crystal & case & method & remark & principal ⁹³Nb hyperfine value (smallest in size) [MHz] & principal ⁹³Nb hyperfine value (middle in size) [MHz] & principal ⁹³Nb hyperfine value (largest in size) [MHz] & core-polarization part of the isotropic ⁹³Nb hyperfine coupling [MHz] \\
\hline
Si & interstitial Nb atom, charge +2, spin 3/2, about Td symmetry, nucleus: Nb with 10 Si at 2.49 to 2.79 Å, part of the defect and with the most spin & DFT-HSE06 & transition-metal guests' couplings missed their lab check; sensitive to the k-mesh; much of the isotropic part may be the PAW potential's error; the PAW potential put a test molecule's isotropic part far off; the orbital term is left out, and may be large & -74.4 & -74.4 & -74.4 & -19.1 \\